With PBE+U, we obtain for orthorhombic ZnNi7O8 (space group Amm2, No. 38) an E_f of -1.2 eV per atom.
Calculations on BiFeO3 (space group R3m) with DFT-PBEsol yield an E_f of -1.2 eV per atom.
Calculations on YAlN2 (space group P3m1) with PET-OMAD-S (machine-learned potential) yield an E_f of -1.3 eV per atom.
Calculations on pyrite-type palladium disulfide (space group Pa-3, No. 205) with DFT-PBE yield an E_f of -0.2 eV per atom. Measurements on PdS2 (Pbca) find a formation enthalpy of -78.211 kJ/mol (298 K).
With r²SCAN+rVV10, we obtain for orthorhombic Ge3ZrSn2O9 (space group Cmmm, No. 65) (remark: doubtful: it includes the strain energy of another functional's geometry) an E_f of -1.6 eV per atom.
Calculations on hexagonal Nb2ZrN3 (space group P-62m, No. 189) with PET-OMAD-S (machine-learned potential) yield an E_f of -1.5 eV per atom.
With MACE-MPA-0+D3(BJ) (machine-learned potential), we obtain for orthorhombic LiAgS (space group Cmcm, No. 63) an E_f of -0.7 eV per atom.
Calculations on trigonal B4N3P (space group P3m1, No. 156) with DFT (LDA) yield an E_f of -1.1 eV per atom.
With DFT-PBEsol, we obtain for hexagonal titanium phosphide (space group P63/mmc, No. 194) an E_f of -1.1 eV per atom. When it is measured, the formation enthalpy is -283 kJ/mol (hexagonal, 298 K).
Calculations on orthorhombic CoWSi (space group Pnma, No. 62) with LAK (remark: doubtful: it includes the strain energy of another functional's geometry) yield an E_f of -0.2 eV per atom.
With SCAN, we obtain for monoclinic Sn2GeSi5 (space group Cm, No. 8) (remark: doubtful: it includes the strain energy of another functional's geometry) an E_f of 0.1 eV per atom.
Calculations on monoclinic NiPtZr2Si4 (space group Pm, No. 6) with DFT-PBE yield an E_f of -0.7 eV per atom.